{"formula": "hexagonal La2O3", "case": "C-on-O substitution, spin-polarized, total moment 2 μB at charge state +2 and 1 μB at charge state +1", "xc": "DD-r2SCAN", "remark": "one charge is never the lowest (negative U); such values missed their lab check", "relaxation energy (charge +2, from the geometry of charge +1) [eV]": 1.06, "Huang Rhys factor (charge +2, from the geometry of charge +1)": 34, "effective phonon energy (charge +2, along the +2/+1 configuration coordinate) [meV]": 26, "relaxation energy (charge +1, from the geometry of charge +2) [eV]": 1.06, "Huang Rhys factor (charge +1, from the geometry of charge +2)": 35, "effective phonon energy (charge +1, along the +2/+1 configuration coordinate) [meV]": 25}
{"formula": "Si", "case": "substitutional Sn atom neighboring a substitutional Te atom, spin-polarized, total moment 1 μB at charge state +1 and 0 μB at charge state 0", "xc": "DFT (r2SCAN)", "remark": "depends on the cell's size; such values missed their lab check", "relaxation energy (charge +1, from the geometry of charge 0) [eV]": 0.01, "Huang Rhys factor (charge +1, from the geometry of charge 0)": 0.37, "effective phonon energy (charge +1, along the +1/0 configuration coordinate) [meV]": 29, "relaxation energy (charge 0, from the geometry of charge +1) [eV]": 0.01, "Huang Rhys factor (charge 0, from the geometry of charge +1)": 0.36, "effective phonon energy (charge 0, along the +1/0 configuration coordinate) [meV]": 28}
{"formula": "wurtzite AlN", "sg": "P63mc", "case": "interstitial Al, net spin 1 μB at charge 0 and 0 μB at charge -1, in a metastable form at charge 0", "xc": "hybrid DFT (HSE06)", "remark": "such values missed their lab check", "relaxation energy (charge 0, from the geometry of charge -1) [eV]": 0.94, "Huang Rhys factor (charge 0, from the geometry of charge -1)": 33, "effective phonon energy (charge 0, along the 0/-1 configuration coordinate) [meV]": 24, "relaxation energy (charge -1, from the geometry of charge 0) [eV]": 0.89, "Huang Rhys factor (charge -1, from the geometry of charge 0)": 32, "effective phonon energy (charge -1, along the 0/-1 configuration coordinate) [meV]": 23}
{"formula": "indium gallium zinc oxide InGaZnO4", "sg": "P2/m", "case": "Mg-on-Zn substitution neighboring the F interstitial, cation-ordered cell, M = 2 μB at charge +1, M = 1 μB at charge 0, metastable structure in charge state 0", "xc": "hybrid DFT (HSE06)", "remark": "the same atoms are lower as another defect; the spin is unsure; from an extrapolated curve; such values missed their lab check", "relaxation energy (charge +1, from the geometry of charge 0) [eV]": 1.20, "Huang Rhys factor (charge +1, from the geometry of charge 0)": 43}